r2SCAN gives ScAlN2 [Pmc21] (remark: doubtful: it relaxed to a cell whose proportions differ from the given one's by over 8%) a conduction-band effective mass of 2.54 m₀.
MS0 gives Zn₂TeSe [No. 122] (remark: doubtful: it includes the strain energy of another functional's geometry) a ΔH_f of -0.55 eV atom⁻¹.
PBEsol predicts that WZr₂SiGe [No. 10] (superlattice period 4 + 4) has a cell volume per atom of 17.0 Å3/atom.
SevenNet-0 (machine-learned potential) predicts that SrNiPdGaSi [P4/nmm] (1 + 1 superlattice) has a ΔH_f of -0.68 eV atom⁻¹.
PBEsol predicts that LaYN2 [P4/mmm] (3 + 3 superlattice) has a theoretical electronic band gap of 0.00 eV.
optB88-vdW gives PtPdYb₂Sb₂ [No. 31] (superlattice period 2 + 2) a N(E) within ~0.4 eV of E_F of 0.688 states/eV per atom.
SCAN gives Ti4Co [I4/m] a N(E) within ~0.4 eV of E_F of 1.235 states/eV per atom.
TM predicts that Rh6FeIr [P-6m2] (1 + 1 superlattice) has a magnetic moment of 0.55 Bohr magnetons per atom.
HSE06 predicts that Zn₄Eu₂Si₃Ge [No. 38] has a N(E) within ~0.4 eV of E_F of 0.176 states/eV per atom, a spin polarisation near the Fermi level of 19.80 % and a maximum spin magnetic moment on a single atom of 6.968 μB.
PBEsol+DMFT gives MnCoPtGa [F-43m] a largest persistent d-electron local moment in the paramagnet of 3.666 μB and a largest instantaneous d-shell moment m_inst of 3.803 μB.
TPSS gives CuCoF₄ [No. 65] (superlattice period 1 + 1) a N(E) within ~0.4 eV of E_F of 0.393 states/eV per atom, a spin polarisation near the Fermi level of -96.15 % and a maximum spin magnetic moment on a single atom of 2.792 μB.
PBEsol predicts that SnNiGd [No. 194] has a D_calc of 9.127 g/cc, an average nearest-neighbor distance of 2.764 Å, a lattice parameter a of 4.477 Å, a unit-cell edge length c of 7.016 Å and a mean nearest-neighbour (NN) distance of tin for a coordination number of 3 of 2.585 Å.